Compound	Functional	Remark	Reaction energy relative to isolated adsorbed species, without coadsorbate interactions [eV]
cyclo[C(CHCH3)CHCHCHCHCH](ads) + O(ads) → cyclo[C(CHCH2)CHCHCHCHCH](ads) + OH(ads) on Mo(110)	rev-vdW-DF2	not checked against measurements	0.42